Simulation summary

gas-phase dissociative ionization e⁻ + Ti(SiMe3)(OMe)3 → Ti(OMe)3 + SiMe3⁺ + 2 e⁻ by r²SCAN-D4//ωB97X-D3(BJ) (remark: not checked against measurements) -> 0 K thermochemical threshold energy 8.30 eV
gas-phase dissociative ionization e⁻ + MoOCl(OiPr) → MoCl(OiPr) + O⁺ + 2 e⁻ by CCSD(T)//ωB97X-D3(BJ) (remark: not checked against measurements; some of this molecule's thresholds have a large triples correction) -> 0 K thermochemical threshold energy 20.37 eV
gas-phase ion-pair formation e⁻ + Cu(dmae)2 → Cu(dmae)⁻ + dmae⁺ (rearranged) + e⁻, dmae: 2-dimethylaminoethoxo by r²SCAN-D4//ωB97X-D3(BJ) (remark: not checked against measurements) -> 0 K thermochemical threshold energy 8.19 eV
the gas-phase dissociative ionization e⁻ + SiMe3(hfac) → SiMe2(hfac) + CH3⁺ + 2 e⁻, hfac: hexafluoroacetylacetonato by ωB97M-V//ωB97X-D3(BJ) (remark: not checked against measurements) -> 0 K thermochemical threshold energy 11.27 eV
gas-phase dissociative electron attachment e⁻ + W(C2Me2)(CO)5 → W(CO)5⁻ + MeC≡CMe, C2Me2: 2-butyne by B2GP-PLYP-D3(BJ)//ωB97X-D3(BJ) (remark: not checked against measurements) -> 0 K thermochemical threshold energy -0.72 eV
the gas-phase dissociative ionization e⁻ + GaMe(Me-amd) → GaMe⁺ + Me-amd + 2 e⁻, Me-amd: N,N'-dimethylacetamidinato by CCSD(T)//ωB97X-D3(BJ) (remark: not checked against measurements) -> 0 K thermochemical threshold energy 10.21 eV
gas-phase dissociative electron attachment e⁻ + NbO(OH)(OiPr)2 → Nb(OH)(OiPr)2 + O⁻ by r²SCAN-D4//ωB97X-D3(BJ) (remark: not checked against measurements; a ground state's spin is unsure) -> 0 K thermochemical threshold energy 6.62 eV
the gas-phase dissociative ionization e⁻ + Ti(OMe)4(SMe2) → Ti(OMe)3(SMe2)⁺ + OCH3 + 2 e⁻ by PBE0-D3(BJ)//ωB97X-D3(BJ) (remark: not checked against measurements) -> 0 K thermochemical threshold energy 8.65 eV
gas-phase ion-pair formation e⁻ + ScCl2(NEt2) → ScCl2⁻ + NEt2⁺ (rearranged) + e⁻ by r²SCAN-D4//ωB97X-D3(BJ) (remark: not checked against measurements) -> 0 K thermochemical threshold energy 7.62 eV
the gas-phase dissociative ionization e⁻ + Ge(MeCp)2 → Ge(MeCp)⁺ + MeCp + 2 e⁻ by B2GP-PLYP-D3(BJ)//ωB97X-D3(BJ) (remark: not checked against measurements) -> 0 K thermochemical threshold energy 7.72 eV
gas-phase ion-pair formation e⁻ + Ti(NMe2)2(OH) → Ti(NMe2)(OH)⁻ + NMe2⁺ (rearranged) + e⁻ by r²SCAN-D4//ωB97X-D3(BJ) (remark: not checked against measurements) -> 0 K thermochemical threshold energy 9.22 eV
the gas-phase dissociative ionization e⁻ + NbCl5(NHMe2) → NbCl4(NHMe2) + Cl⁺ + 2 e⁻ by B2GP-PLYP-D3(BJ)//ωB97X-D3(BJ) (remark: not checked against measurements) -> 0 K thermochemical threshold energy 15.91 eV